Br1 F4 N1 O1 [I4cm], at 3 GPa by r2SCAN+D3(BJ) → min. optical phonon freq. at Γ (imag. as negative) 80.62 cm⁻¹
Br4 I2 In1 Mg1 Tl1 [C2] by r2SCAN meta-GGA (remark: without LO-TO splitting) → ω_max(Γ) 236 cm⁻¹
ordered Ga0.75Al0.25N [R3m], -1.6% uniaxial strain along [11-20] by DFT (PBEsol) → volume 11.1 Å³/atom
As5 Ga6 P1 [P3m1] by r2SCAN meta-GGA → unit-cell parameter a 3.968 angstrom, cell length c 19.64 angstrom, calculated density 5.109 g/cc, avg. NN distance rNN 2.427 angstrom